1. TiNb2Al9 [Fmmm], zinc incorporated on the aluminum sublattice (site 4 of 4), 1 of 27 replaced: HISS N(E) within ~0.4 eV of EF 0.238 states/eV per atom
2. Fe2Co3Ga [P-3m1], (10-10) surface, 3.4 Å film: r2SCAN+rVV10 work function φ 4.3 eV